rock salt TiN(110) slab (#225), 9.0 Å slab by r2SCAN → WF 2.9 eV [measured: TiN (Fm-3m): work function 4.7 eV]
CsCl-type LiPb(110) slab, 9.9 Å slab by PBE+D3 → WF 3.5 eV
Cr, slab model of the (111) surface, approximately 11 Å thick, with Co on the outermost Cr sites by LDA (remark: doubtful) → WF 4.2 eV
CsCl-type SrCd(110) slab, 14.0 Å slab by PBEsol → WF 2.9 eV
hcp Cd(0001) slab, 13.2 Å slab by PBEsol+D3(BJ) → WF 3.9 eV [measured: Cd (P63/mmc): work function 4 eV (photoelectric)]
RbLi4La (P6/mmm), (11-20) surface, 7.8 Å film by revPBE → WF 2.6 eV
TiSi, slab model of the (100) surface, approximately 10 Å thick, with Cu on the outermost Si sites by PBEsol → WF 3.1 eV
MnP-type NiSi(001) slab, 8.3 Å slab by optB88-vdW → WF 4.6 eV [measured: NiSi (Pnma): work function 4.84 eV]